Calculations on the (001) rock-salt LiCl surface (7.7 Å film) with hybrid DFT (HSE06) yield an E$_{vac}$ − E$_{CBM}$ of 1.07 eV.

Measurements on SiO2 (amorphous) find an electron affinity of 0.9 eV (300 K, approximate). With HSE06@PBE, we obtain for the (001) surface of α-cristobalite SiO2 [P41212] (5.2 Å film) an E$_{vac}$ − E$_{CBM}$ of 3.93 eV.

With WC, we obtain for the (11-20) surface of Ga2AlN3 [P3m1] (4.8 Å film) an E$_{vac}$ − E$_{CBM}$ of 4.09 eV.

With PBE+D3, we obtain for the (110) antifluorite Rb$_{2}$Se surface (17.2 Å film) an E$_{vac}$ − E$_{CBM}$ of 1.80 eV.